Compound & Space group & Case & Method & Remark & Result \\
\hline
formation of Al(N(CH$_{3}$)$_{2}$)2* and (Cp)* from Al(N(CH$_{3}$)$_{2}$)2(Cp)* on NiAl(110) terminated by both Al and Ni atoms & - & - & r2SCAN+rVV10//rev-vdW-DF2 & this method puts whole depositions too far uphill & reaction energy relative to isolated adsorbed species, without coadsorbate interactions -0.25 eV \\
pristine W(110) & - & reaction Hf(MeCp)2Me2 → C14H19Hf* + H* (by C-H scission; Hf(MeCp)2Me2 = dimethylbis(methylcyclopentadienyl)hafnium) at a full inhibitor layer of aniline (bound by aniline → C6H6N* + ½ H2; 2.0 per nm²), 1.48 nm² supercell & rev-vdW-DF2//r2SCAN+rVV10 & not checked against measurements & energy of the adsorbed products relative to the separated reactants -1.11 eV \\
ZrAl & No. 63 & aluminum self-interstitial & r2SCAN & not checked against measurements & activation volume of migration along the b axis 1.6 Å^3; Vineyard prefactor for migration along b 56 THz; magnitude of the imaginary frequency at the saddle point along b 4.0 THz \\
first transition state in the aqueous cleavage of the Si-O bond of Si(OSiH3)2F-OSiH3 (a cluster model of SiO2) by HF2⁻ with NH4⁺ & - & 3 further explicit waters, etchant at 1 mol/L, its parts already together, associative path; at this point: Si-F forms & B3LYP-D4/C-PCM & - & Si–O(leaving group) distance 1.629 angstrom; abs(ν$_{imag}$) 128 cm^-1; internuclear distance of the nascent Si–F bond 2.388 angstrom; angle between the forming bond and the leaving-group bond 81 deg \\